Computed values

| crystal | symmetry | method | cell volume per atom [Å³/atom] |
|---|---|---|---|
| Ba11Sr4LuO16 | #139 | r²SCAN0 | 19 |
| HfTiRe | #74 | DFT (r2SCAN) | 18 |
| Zn2SnO4 | R-3 | DFT (r2SCAN) | 13 |
| ErNiCu | Imma | DFT (r2SCAN) | 15 |